Computed values

Si(110)/SiO2 system, Si dangling bond (backed by three Si, a centre of the Pb family) with added H near the interface, 0.9 Å into the Si from interface 2 / r2SCAN meta-GGA (remark: one site in one model; a lower structure may be missing; the same calculation in HSE06 missed its lab check) / binding energy (positive if bound) relative to a free H atom (charge 0 before and after): 3.33 eV / binding energy (positive if bound) relative to a free H atom (Fermi level at the VBM of Si): 3.33 eV / binding energy (positive if bound) relative to a free H atom (Fermi level at mid-gap of Si): 3.33 eV / binding energy (positive if bound) relative to a free H atom (Fermi level at the CBM of Si): 3.33 eV
W on Ga's site with added H near the interface of amorphous SiO2 on amorphous InGaZnO4 (model 2), 4.0 Å into the amorphous InGaZnO4 from interface 1 / r2SCAN meta-GGA (remark: one site in one model; includes a wider rearrangement of the stack; an unsure charge correction; not checked against measurements) / binding energy (positive if bound) relative to a free H atom (Fermi level at the VBM of amorphous InGaZnO4): 3.90 eV / binding energy (positive if bound) relative to a free H atom (Fermi level at mid-gap of amorphous InGaZnO4): 3.15 eV / binding energy (positive if bound) relative to a free H atom (Fermi level at the CBM of amorphous InGaZnO4): 2.39 eV
H-decorated O dangling bond at an Hf–O–Hf site near the interface of monolayer WSe2 capped with amorphous HfO2, 1.1 Å into the amorphous HfO2 from interface 1 / HSE06+D3(BJ) (remark: one site in one model; a lower structure may be missing; not checked against measurements) / binding energy (positive if bound) relative to a free H atom (Fermi level at the VBM of monolayer WSe2): 3.95 eV / binding energy (positive if bound) relative to a free H atom (Fermi level at mid-gap of monolayer WSe2): 3.08 eV / binding energy (positive if bound) relative to a free H atom (Fermi level at the CBM of monolayer WSe2): 2.21 eV
Al replacing Zn, plus added H, near the interface of an amorphous Al2O3 layer on amorphous InGaZn4O7, 0.1 Å into the amorphous InGaZn4O7 from interface 1 / r2SCAN meta-GGA (remark: one site in one model; the passivant doesn't stay bonded at the defect; its depth differs with its charge; not checked against measurements) / binding energy (positive if bound) relative to a free H atom (Fermi level at the VBM of amorphous InGaZn4O7): 4.18 eV / binding energy (positive if bound) relative to a free H atom (Fermi level at mid-gap of amorphous InGaZn4O7): 3.52 eV / binding energy (positive if bound) relative to a free H atom (Fermi level at the CBM of amorphous InGaZn4O7): 2.86 eV
an O vacancy with added H near the interface of amorphous Al2O3 on amorphous InGaZnO4, 5.1 Å into the amorphous Al2O3 from interface 1 / HISS (remark: one site in one model; a nearby site is lower; a lower state of another sort isn't counted; a lower structure may be missing; not checked against measurements) / binding energy (positive if bound) relative to a free H atom (Fermi level at the CBM of amorphous InGaZnO4): 3.33 eV
complex of H with a Si dangling bond (three Si neighbors) in the vicinity of the Si(001)/HfO2 interface, 0.6 Å into the Si from interface 1, the upper (001) face of Si against HfO2 / r2SCAN meta-GGA (remark: one site in one model; a lower structure may be missing; the same calculation in HSE06 missed its lab check) / binding energy (positive if bound) relative to a free H atom (charge 0 before and after): 3.30 eV / binding energy (positive if bound) relative to a free H atom (Fermi level at the VBM of Si): 3.30 eV / binding energy (positive if bound) relative to a free H atom (Fermi level at mid-gap of Si): 3.30 eV / binding energy (positive if bound) relative to a free H atom (Fermi level at the CBM of Si): 3.16 eV
O vacancy with added H near the interface of orthorhombic Hf0.5Zr0.5O2(100) on amorphous SiO2, 0.7 Å into the orthorhombic Hf0.5Zr0.5O2 from interface 1 / HSE06 hybrid DFT (remark: one site in one model; not checked against measurements) / binding energy (positive if bound) relative to a free H atom (charge +1 before and after): 3.61 eV / binding energy (positive if bound) relative to a free H atom (charge 0 before and after): 3.24 eV / binding energy (positive if bound) relative to a free H atom (Fermi level at the CBM of orthorhombic Hf0.5Zr0.5O2): 3.24 eV
oxygen vacancy with incorporated hydrogen near the interface between amorphous Al2O3 and the amorphous SiO2 beneath it, 1.2 Å into the amorphous Al2O3 from interface 1 / r2SCAN meta-GGA (remark: one site in one model; a nearby site is lower; a lower state of another sort isn't counted; includes a wider rearrangement of the stack; a lower structure may be missing; not checked against measurements) / binding energy (positive if bound) relative to a free H atom (Fermi level at mid-gap of amorphous Al2O3): 2.94 eV
oxygen vacancy with incorporated hydrogen near the interface between amorphous Al2O3 and the amorphous InGa3Zn2O8 beneath it, 5.2 Å into the amorphous Al2O3 from interface 1 / HISS (remark: one site in one model; not checked against measurements) / binding energy (positive if bound) relative to a free H atom (charge +1 before and after): 4.04 eV
an O vacancy with added H near the interface of amorphous HfO2 on amorphous In2O3, 6.5 Å into the amorphous In2O3 from interface 1 / HSE06 hybrid DFT (remark: one site in one model; a lower structure may be missing; the passivant doesn't stay bonded at the defect; a nearby site is lower; a lower state of another sort isn't counted; its depth differs with its charge; not checked against measurements) / binding energy (positive if bound) relative to a free H atom (Fermi level at the VBM of amorphous In2O3): 5.84 eV / binding energy (positive if bound) relative to a free H atom (Fermi level at mid-gap of amorphous In2O3): 4.82 eV / binding energy (positive if bound) relative to a free H atom (Fermi level at the CBM of amorphous In2O3): 3.80 eV
oxygen vacancy complexed with hydrogen in the vicinity of the interface of amorphous Al2O3 with bixbyite-type In2O3(001), 4.7 Å into the bixbyite In2O3 from interface 1 / HSE06 hybrid DFT (remark: one site in one model; not checked against measurements) / binding energy (positive if bound) relative to a free H atom (charge +1 before and after): 2.88 eV / binding energy (positive if bound) relative to a free H atom (Fermi level at the CBM of bixbyite In2O3): 2.88 eV
H-decorated Ge dangling-bond defect (two Ge-Ge back bonds, one Ge-O back bond) close to the Ge(001)-Al2O3 interface, 0.8 Å into the Ge from interface 1, the upper (001) face of Ge against Al2O3 / r2SCAN meta-GGA (remark: one site in one model; a lower structure may be missing; not checked against measurements) / binding energy (positive if bound) relative to a free H atom (charge 0 before and after): 3.12 eV / binding energy (positive if bound) relative to a free H atom (Fermi level at the VBM of Ge): 3.02 eV / binding energy (positive if bound) relative to a free H atom (Fermi level at mid-gap of Ge): 2.89 eV / binding energy (positive if bound) relative to a free H atom (Fermi level at the CBM of Ge): 2.76 eV
N on O's site with added H near the interface of amorphous HfO2 on amorphous In3GaZn2O8, 6.4 Å into the amorphous In3GaZn2O8 from interface 1 / r2SCAN meta-GGA (remark: one site in one model; not checked against measurements) / binding energy (positive if bound) relative to a free H atom (charge 0 before and after): 4.22 eV / binding energy (positive if bound) relative to a free H atom (Fermi level at the CBM of amorphous In3GaZn2O8): 3.96 eV
oxygen vacancy with incorporated hydrogen near the interface between amorphous HfO2 and the amorphous SiO2 beneath it, 0.3 Å into the amorphous HfO2 from interface 1 / r2SCAN meta-GGA (remark: one site in one model; its depth differs with its charge; not checked against measurements) / binding energy (positive if bound) relative to a free H atom (Fermi level at the CBM of amorphous HfO2): 3.83 eV
W on Ga's site with added H near the interface of amorphous HfO2 on amorphous InGa3Zn2O8, 4.0 Å into the amorphous InGa3Zn2O8 from interface 1 / HSE06 hybrid DFT (remark: one site in one model; includes a wider rearrangement of the stack; not checked against measurements) / binding energy (positive if bound) relative to a free H atom (Fermi level at the VBM of amorphous InGa3Zn2O8): 5.92 eV / binding energy (positive if bound) relative to a free H atom (Fermi level at mid-gap of amorphous InGa3Zn2O8): 4.49 eV / binding energy (positive if bound) relative to a free H atom (Fermi level at the CBM of amorphous InGa3Zn2O8): 3.06 eV
a C dangling bond (backed by three Si) with added H near the interface of SiO2 on the polar faces of 4H-SiC (model 3), 0.9 Å into the 4H-SiC from interface 2, the C face, (000-1), of 4H-SiC against SiO2 / r2SCAN meta-GGA (remark: one site in one model; a lower structure may be missing; the same calculation in HSE06 missed its lab check) / binding energy (positive if bound) relative to a free H atom (charge 0 before and after): 4.41 eV / binding energy (positive if bound) relative to a free H atom (Fermi level at the VBM of 4H-SiC): 4.41 eV / binding energy (positive if bound) relative to a free H atom (Fermi level at mid-gap of 4H-SiC): 4.41 eV / binding energy (positive if bound) relative to a free H atom (Fermi level at the CBM of 4H-SiC): 3.12 eV